Computed values

formula	space group	expt.	functional	remark	result
thulium oxide selenide	P-3m1, no. 164	-	r2SCAN	4f levels left out	E_above_hull 0.0 meV atom⁻¹; volumetric mass density 9.12 g/cc
BaAg2CuV2O8	P-1, no. 2	-	r2SCAN shifted to the HSE06 gap	-	lowest photon energy with direct absorption coefficient α_dir ≥ 1 μm⁻¹ 3.12 eV; computed absorption edge offset above Eg 0.01 eV; lowest photon energy with direct absorption coefficient α_dir ≥ 10 μm⁻¹ 5.02 eV; linear absorption coefficient (direct transitions, 589 nm) 0.00 per μm; ideal solar cell efficiency for a 0.5 μm thick absorber with direct absorption only 2.9 %
Ti	P6/mmm	bulk modulus = 138 GPa (ω)	r2SCAN	-	bulk elastic modulus 119 GPa
La8AuGe5	I-4, no. 82	-	r2SCAN	-	G-modulus 21.4 GPa; E 56.5 GPa; Poisson's ratio σ 0.32; volumetric mass density 6.73 g/cc; bulk modulus (K) 52.1 GPa; universal anisotropy 0.32
BaAu4Ga4	P42/nmc	-	r2SCAN	-	plasma energy 4.70 eV; root-mean-square Fermi velocity 6.70 ×10⁵ m/s; product of electrical resistivity ρ and carrier mean free path λ 16.3 ×10⁻¹⁶ Ω m²; smallest principal plasma frequency 4.00 eV; largest intraband plasma frequency 5.02 eV; electrical resistivity times electron mean free path (ρ·λ) for transport along the best axis 14.3 ×10⁻¹⁶ Ω m²
C11H14BrNO2	P-1	-	r2SCAN+rVV10	-	H–O nearest-neighbor distance 0.98 Å; H–N nearest-neighbor distance 1.01 Å; C–H nearest-neighbor distance 1.08 Å; C–O nearest-neighbor distance 1.24 Å; C–N nearest-neighbor distance 1.34 Å; shortest C–C bond length 1.38 Å
Ni4PtCu	Cmmm	-	r2SCAN	-	bare intraband plasma frequency ħω_p 5.56 eV; unscreened plasma energy (minimum over polarisation directions) 5.37 eV; −Re(ε)/Im(ε) at a wavelength of 633 nm 0.81; solar absorptance of an opaque sample 28 %; VLT (10 nm film) 24 %; hyperbolic bandwidth 0.00 eV
Y2Rh2Ir3B4	Fmmm	-	r2SCAN	-	number of 2p electrons per boron atom in filled states 2.5; DOS-weighted average of E − EF over occupied B 2p states -4.89 eV
Cu2ScCrO4	P-3m1, no. 164	-	r2SCAN+U	-	Cu–O nearest-neighbor distance 1.83 Å; Cr–O nearest-neighbor distance 2.03 Å; Sc–O nearest-neighbor distance 2.08 Å
Ca6YSe8	Fm-3m	-	r2SCAN+rVV10	-	L* 44; CIELAB red-green coordinate a* -2; CIE 1976 b* coordinate -7; chroma in the CIE L*a*b* colour space 7
PdCr2Te4	Fd-3m, no. 227	-	r2SCAN+rVV10	-	size of the spin moment per palladium atom with spin-orbit interaction included 0.16 Bohr magnetons; size of the spin moment per chromium atom with spin-orbit interaction included 3.09 Bohr magnetons; total spin magnetic moment with spin-orbit coupling 5.62 μB per formula unit
BaMgS2	Cmcm	-	r2SCAN+rVV10	-	electric field gradient Vzz at Ba 4.05 ×10²¹ V/m²; EFG asymmetry parameter η at the Ba site 0.40; Ba quadrupolar coupling constant CQ (absolute value) 23.1 MHz; highest pure quadrupole resonance frequency of barium 11.9 MHz; electric field gradient Vzz at Mg 0.71 ×10²¹ V/m²; EFG asymmetry parameter η at the Mg site 0.43
Rh2GaP	P21/c, no. 14	-	r2SCAN	-	Rh 4d partial density of states at the Fermi level per eV per Rh atom 0.36; Ga 4s partial density of states at the Fermi level per eV per Ga atom 0.044; Ga 4p partial density of states at the Fermi level per eV per Ga atom 0.27; P 3p partial density of states at the Fermi level per eV per P atom 0.22
T2-phase Nb5GeB2	-	-	r2SCAN	metallic, and in good metals electrons carry most of the heat	K/μ 1.48; longitudinal elastic wave velocity (vl) 7.23 km/s; S-wave velocity VS 4.31 km/s; average sound velocity 4.77 km/s; θD 584 K; minimal lattice thermal conductivity (k_min) 1.5 W m⁻¹ K⁻¹
AcNiIrO6	P312	-	r2SCAN+U	-	valence-band separation Ev1 − Ev2 within the VBM spin channel 0.03 eV
CaRh4Sn6	I-42m, no. 121	-	r2SCAN	-	number of 4d electrons per rhodium atom in filled states 8.5; DOS-weighted average of E − EF over occupied Rh 4d states -2.99 eV; number of 5s electrons per tin atom in filled states 1.4; DOS-weighted average of E − EF over occupied Sn 5s states -7.89 eV; number of 5p electrons per tin atom in filled states 2.6; DOS-weighted average of E − EF over occupied Sn 5p states -3.46 eV